Simulation summary

| Compound | Space group | Case | Method | Remark | Result |
|---|---|---|---|---|---|
| LaTaO4 | Cmc21 | - | hybrid DFT (HSE06) | - | computed Eg 5.06 eV |
| Ta2V3C4 | C2/m | interstitial P | DFT (r2SCAN) | with one C atom pushed out of its site, with the framework broken | E_bind (single P interstitial) -1.45 eV |
| AgAl2Zn (10-17) surface | R-3m, no. 166 | - | DFT (r2SCAN) | - | γ_surf 0.84 J/m2 |
| BGe3Ta5 (21-30) surface | P63/mcm, no. 193 | - | DFT (r2SCAN) | - | γ_surf 2.08 J/m2 |
| B4MoTa2Ti3 (102) surface | Amm2, no. 38 | - | DFT (r2SCAN) | - | γ_surf 3.12 J/m2 |
| AlCo4Fe3 | P4/mmm, no. 123 | - | DFT (r2SCAN) | - | density 7.83 g/cc; energy above the lowest-energy combination of other phases -2 meV/atom; E_coh 4.86 eV atom⁻¹; density of states at the Fermi energy 0.18 per eV per atom |
| orthorhombic perovskite potassium niobate (010) surface | - | - | DFT (r2SCAN) | - | γ_surf 0.98 J/m2 |
| Bi2SrZn (105) surface | I4/mmm, no. 139 | - | DFT (PBEsol) | - | γ_surf 0.51 J/m2 |
| MgAg3Sn | Cmcm | - | DFT (r2SCAN) | - | density 8.19 g/cc; energy above the lowest-energy combination of other phases 44 meV/atom; E_coh 2.78 eV atom⁻¹; density of states at the Fermi energy 0.27 per eV per atom |
| NaLiBi | P-62m | (20-21) surface | r²SCAN+rVV10 | - | γ_surf 0.52 J/m2 |
| Mg4Al3Ru(HPO4)4(PO4)4·8H2O | P1 | - | hybrid DFT (HSE06) | - | computed Eg 2.83 eV |
| Mg4TeSe3 | R3m | - | DFT (r2SCAN) | - | magnetic moment 0.00 μB per atom |